{"compound": "gaseous EtCHO⁺", "system": "doublet, cation of: propanal", "method": "ωB97X-D3(BJ)", "Hirshfeld spin density on the CH group": 0.18, "net Hirshfeld spin population at the O site": 0.66}